Calculated properties

ordered Cd0.2Mg0.8S0.8Se0.2 in I-4m2 by SCAN+rVV10 -> V/N 23.5 A^3/atom
AgPdY2 in Fm-3m by r²SCAN -> lowest zone-center optical phonon frequency (negative if imaginary) 55.37 cm-1
chalcopyrite InLiS2 in I-42d by r²SCAN -> ε(0) 7.6
Sb3GaS4Te2 in Cm by HSE06+D3(BJ) -> computed E_gap 1.07 eV
ordered Rb0.75Na0.25I2 in Cm by PET-OMAD-S (machine-learned potential) -> heat of formation -1.11 eV per atom
Hg5SnSe5Te in P3m1 by GGA-PBEsol -> bulk elastic modulus 66 GPa
Lu2BaAs2 in I4/mmm by r2SCAN+SOC -> heat of formation -1.15 eV per atom
GeSb2S4 in R-3m, -3% biaxial strain in the (0001) plane, other dimensions held by rVV10 -> energy relative to the unstrained structure 18.59 meV per atom, ⟨σ∥⟩ (tension positive) -4.404 GPa
Na2ScBiS4 in P2/m by HSE -> lowest zone-center optical phonon frequency (negative if imaginary) 73.63 cm-1
VCuNi in P-6m2 by HISS -> V/N 11.8 A^3/atom
LaZnGe in Imma by HSE (remark: doubtful: it includes the strain energy of another functional's geometry) -> heat of formation -0.67 eV per atom
SrSe in P63/mmc by r²SCAN -> theoretical density 4.418 g/cm³, average nearest-neighbour interatomic distance 3.155 Å, lattice constant a 4.355 Å, unit-cell parameter c 7.623 Å, average of the 6 shortest interatomic distances from the Sr site 3.155 Å; vs experiment: SrSe (Fm-3m): density 4.544 g/cm³
Sn2Sc6SiTe3 in C2/m, at 2 GPa by r²SCAN -> D(E) averaged from about 0.4 eV below to about 0.4 eV above EF 0.245 states/eV per atom
CoMn in Pmma, +1% biaxial strain in the (001) plane, other dimensions held by optB88-vdW -> D(E) averaged from about 0.2 eV below to about 0.2 eV above EF 1.091 states/eV per atom, average band velocity magnitude at EF 2.636 10⁵ m/s, energy relative to the unstrained structure 4.181 meV per atom, ⟨σ∥⟩ (tension positive) 6.515 GPa
TlKS in P3m1, on the lattice of RbTlS by r²SCAN -> average nearest-neighbour interatomic distance 2.965 Å, average of the 3 shortest interatomic distances from the K site 3.090 Å
ordered K3AuI0.5Br1.5 in C2 by HSE -> conduction-band effective mass 0.85 m₀
CaZn2O3 in P31m by r²SCAN -> conduction-band effective mass 0.27 m₀
ordered In0.25Al0.75Sb in P-43m, at 2 GPa by r²SCAN -> V/N 29.8 A^3/atom
RhIr2Fe in I-4m2, at 4 GPa by HSE (remark: without LO-TO splitting) -> highest Γ-point phonon frequency 228 cm-1
Mg3ZnO4 in Pm-3m, -4.5% uniaxial strain along [111] by GLLB-SC -> computed minimum direct band gap 5.315 eV
HgAu2GeTe4 in I-42m by OFR2 -> V/N 31.0 A^3/atom
Ga2Al2BP5 in R3m by r2SCAN+rVV10 -> heat of formation -0.43 eV per atom
Sc2ZnPd in Fm-3m by HSE -> computed E_gap 0.00 eV
AlTiC2 in P4/mmm by revTPSS -> heat of formation -0.21 eV per atom
IrRuSc2 in Fm-3m by PET-OMAD-S (machine-learned potential) -> bulk elastic modulus 154 GPa
ZnRh2Hf in Fm-3m by HSE -> D(E) averaged from about 0.2 eV below to about 0.2 eV above EF 0.122 states/eV per atom
ordered SrTe0.2S0.6Se0.2 in Cm by GGA-PBEsol -> relative permittivity εr (electronic contribution, averaged over directions) 5.310, n_avg (long-wavelength limit, mean over directions) 2.304
In2S3 in R-3c, +1% biaxial strain in the (10-10) plane, other dimensions held by GGA-PBEsol -> energy relative to the unstrained structure 2.315 meV per atom, ⟨σ∥⟩ (tension positive) 1.651 GPa
FeCoScGe2 in I-4m2, -1.5% biaxial strain in the (001) plane by r²SCAN -> V/N 14.4 A^3/atom
Zr2Ni2GeSi in P4mm by GGA-PBEsol -> resistivity ρ at 300 K 29.2 μΩ·cm
FeAlO3 in Amm2 by PBEsol+SOC (remark: not the ground state) -> net spin moment 0.69 Bohr magnetons per atom; vs experiment: FeAlO3 (orthorhombic, Pna21): saturation moment per atom 0.08 μB (powder, approximate, spontaneous magnetization per Fe)
Ca5As8 in C2/m by PET-OMAD-S+D3(BJ) (machine-learned potential) -> bulk elastic modulus 54 GPa